{"compound": "CeThN2", "space_group": "R-3m", "method": "PBE", "mass density [g/cm^3]": 9.89, "formation energy with respect to competing phases [meV atom⁻¹]": -11, "E_coh [eV per atom]": 6.82, "density of states at the Fermi level [per eV per atom]": 0.86}
{"compound": "NaLuO2", "space_group": "R-3m", "method": "r2SCAN", "ΔE_f [eV per atom]": -3.06}
{"compound": "cubic GaN doped with magnesium to a concentration of 10^17.85 cm⁻³ and annealed at 800 °C after growth at 1400 °C, anion share 1 and a hydrogen pressure of 10^0 bar", "method": "VASP (PBEsol with hybrid band edges)", "remark": "hydrogen from H2 or its compound with the anion, whichever gives it the lower chemical potential", "acceptor ionization energy [eV]": 0.127}
{"compound": "Zr12P13Se11", "space_group": "Pmm2", "method": "r2SCAN+rVV10", "bulk modulus B_0 [GPa]": 116}
{"compound": "TaON(01-12)", "space_group": "R-3m", "method": "r2SCAN+D4", "ionisation energy [eV]": 6.51}
{"compound": "LiGa3O5", "space_group": "C2/m", "method": "r2SCAN", "cell volume per atom [Å³/atom]": 9.8}
{"compound": "NV⁻ in (+2, +2, +2)%-strained diamond with one germanium impurity in the cap position and another in the back position", "method": "Our DFT code (r2SCAN)", "no-phonon line energy [eV]": 1.426, "electron–phonon coupling strength (Huang–Rhys factor S)": 2.17, "Stark dipole Δμ_z [D]": 1.92}
{"compound": "Ac2ThNi4", "space_group": "P6/mmm", "method": "r2SCAN", "mass density [g/cm^3]": 8.86, "E_coh [eV per atom]": 4.79, "density of states at the Fermi level [per eV per atom]": 0.89}
{"compound": "CsLuTe2", "space_group": "P-3m1", "system": "(10-12) surface", "method": "r2SCAN+rVV10", "E_surf [J/m2]": 0.40}
{"compound": "HfTaAl4", "space_group": "P63mc", "method": "r2SCAN", "computed bandgap energy [eV]": 0.00}
{"compound": "LaAgTe2", "space_group": "P3m1", "method": "HSE06", "computed minimum direct band gap [eV]": 2.38}
{"compound": "BaIr2(111)", "space_group": "Fd-3m", "system": "different surface termination", "method": "PBE", "E_surf [J/m2]": 0.78}